Computed values

compound  case  theory  remark  result
amorphous InGaO_x (In/Ga = 1/5)  O atom (bonded to 3 Ga; 3.60 Å from the defect) at an O vacancy holding one H (charge +1; as H on metal; the missing O was bonded to 1 In and 2 Ga; nearest metals Ga at 1.7 Å, Ga at 1.8 Å, In at 2.6 Å, Ga at 3.3 Å and In at 3.7 Å)  DFT-r2SCAN  not checked against measurements; a learned potential made the glass; without the cell's charged background, about 0.2 eV higher per unit of positive charge; with the core hole its sign may differ  ΔEB(O 1s, initial state) with respect to the pristine-film O average -0.10 eV; initial-state contribution to the O 1s binding energy shift, referenced to the same atom with no defect present 0.03 eV
m-HfO2  complex formed by lutetium at the hafnium position and niobium at the hafnium position (Lu_{Hf}–Nb_{Hf}), charge -1, spin 1/2, about C1 symmetry, nucleus: Nb with 7 O at 2.00 to 2.27 Å, part of the defect and with the most spin  PBEsol on HSE06 geometries  transition-metal guests' couplings missed their lab check; the orbital term is left out, and may be large  dipolar ⁹³Nb hyperfine coupling T (A∥ = A_iso + 2T) 81.5 MHz